Simulation summary

compound & space group & system & method & remark & result & observed \\
\hline
B$_{6}$CScTi$_{3}$ & R3m, rhombohedral & - & DFT-r2SCAN & - & resistivity at 300 K of a square wire 8 nm wide in r2SCAN 28.3 μΩ cm & - \\
Ag2HgSiSe3S & Cm & - & r²SCAN+rVV10 & - & shear modulus 11 GPa; Young's modulus 31 GPa & - \\
Lu3AlO6 & Ia-3 & - & DFT-r2SCAN & - & energy of formation -3.6 eV/atom & - \\
Li2Ti3Pd2AuIn2Al & I-4m2 & (103) surface & DFT-r2SCAN & - & surface energy 1.5 J/m2 & - \\
BaWO3F2 & P21 & - & DFT-r2SCAN & - & volume 16 Å³/atom & - \\
NbN & Fm-3m & - & DFT-r2SCAN & - & net moment 0.0 μB/atom & - \\
BiGdO$_{8}$V$_{2}$ & I$\bar{4}$m2, tetragonal & - & DFT-r2SCAN & - & density 5.88 g/cm³; energy above competing phases 2 meV/atom; cohesive energy 5.88 eV/atom & - \\
La2YSi6N11 & P4bm & - & DFT-r2SCAN & - & energy of formation -1.5 eV/atom & - \\
IrNaO$_{2}$ & R$\bar{3}$m, rhombohedral & (10$\bar{1}$7) face & DFT-r2SCAN & - & surface energy 1.3 J/m2 & - \\
V2WO6 & P42/mnm & - & r²SCAN+U with the gap of HSE06, with independent particles & - & film's extinction coefficient k at 193 nm 1.39; film's refractive index n at 193 nm 2.12 & - \\
bismuth manganite & Cc, monoclinic & - & r²SCAN+U & - & density 8.34 g/cm³; states at Fermi level 0.08 per eV per atom & BiMnO3 (perovskite): density 8.43 g/cm³ (from unit-cell volume) \\
B$_{6}$O$_{11}$Sr$_{2}$ & P$\bar{1}$, triclinic & - & r²SCAN+rVV10 & - & volume 13 Å³/atom & - \\
AsF$_{6}$Hg$_{2}$ & I4/mmm, tetragonal & - & r²SCAN+rVV10 & - & spin polarisation of the current, negative for the minority spin 0.00 %; root-mean-square Fermi velocity 3.61 10⁵ m/s; lowest plasma frequency of any direction 0.10 eV; resistivity times mean free path 40.2 10⁻¹⁶ Ω m²; resistivity times mean free path, along the best axis 26.8 10⁻¹⁶ Ω m²; plasma frequency along a 2.69 eV & - \\
LaMg$_{12}$ & I4/mmm, tetragonal & (310) face & DFT-r2SCAN & - & surface energy 0.9 J/m2 & - \\
lithium yttrium fluoride & I4/mcm, tetragonal & temperature: 300 & Boltzmann equation in PET-MAD, on a structure that the potential relaxed and DFT didn't & - & mean lattice thermal conductivity at 300 K by the Boltzmann equation in a learned potential 3.56 W/(m K); lattice thermal conductivity in its best direction at 300 K by the Boltzmann equation in a learned potential 4.12 W/(m K); lattice thermal conductivity in its worst direction at 300 K by the Boltzmann equation in a learned potential 2.45 W/(m K); ratio of the best direction's lattice thermal conductivity to the worst's at 300 K by the Boltzmann equation in a learned potential 1.69; mean lattice thermal conductivity with one isotope of each element at 300 K by the Boltzmann equation in a learned potential 3.57 W/(m K); mean width of the phonons, as a share of their frequency, at 300 K by the Boltzmann equation in a learned potential 7.10 % & LiYF4 (tetragonal, I41/a): thermal conductivity 6.3 W/(m K) (single crystal, 300 K, undoped) \\
Nd2PdPtO5 & Pm & - & an optimally tuned hybrid & 4f levels left out & calculated band gap 2.8 eV & - \\
tetragonal lanthanum dicarbide & - & - & r²SCAN, with independent particles & - & film's extinction coefficient k at 193 nm 0.96; film's refractive index n at 193 nm 2.28 & - \\
Ir$_{2}$Ni$_{3}$O$_{18}$Pt$_{3}$Rh$_{4}$ & Pbam, orthorhombic & - & r²SCAN+U & - & energy of formation -1.0 eV/atom & - \\
KLaSn3Te5 & R3m & temperature: 600, bands: hse06, carriers: electrons, doping: 19 & perturbation theory (r²SCAN) & - & electronic permittivity, as AMSET was given it 14.0 & - \\
MgN$_{4}$P$_{2}$ & R$\bar{3}$, rhombohedral & - & DFT-r2SCAN & - & mean linear thermal expansion at 300 K in the full quasi-harmonic approximation by r2SCAN 1.9 10⁻⁶/K; share of the positive part of the expansion at 300 K that modes with a negative Grüneisen parameter cancel, by r2SCAN 21 %; thermoelastic relaxation strength at 300 K by r2SCAN 0.86 parts per thousand & - \\
AsGe$_{2}$KTe & P4$_{2}$, tetragonal & - & DFT-r2SCAN & - & volume 29 Å³/atom & - \\
cadmium selenide & Fm$\bar{3}$m, cubic & - & r²SCANh & - & energy of formation -0.7 eV/atom & CdSe (α (hexagonal), P63mc): formation enthalpy -136 kJ/mol (298 K) \\
Ba2MgTe3 & Pnma & - & DFT-r2SCAN & - & net moment 0.0 μB/atom & - \\
ReTi$_{5}$Zr$_{3}$ & P1, triclinic & (010) face & DFT-r2SCAN & - & surface energy 1.8 J/m2 & - \\